compound  case  functional  Ge-Cl distance (bond that the reaction breaks) [Å]  Ge-Cl Mayer bond order (bond that the reaction breaks)  H-O distance (bond that the reaction breaks) [Å]  H-O Mayer bond order (bond that the reaction breaks)  Ge-O distance (bond that the reaction forms) [Å]  Ge-O Mayer bond order (bond that the reaction forms)
the reactant complex of the gas-phase protolysis GeCl2(OH)2 + H2O → GeCl(OH)3 + HCl  singlet  ωB97X-D3(BJ)  2.12  1.08  0.97  0.97  3.43  0.03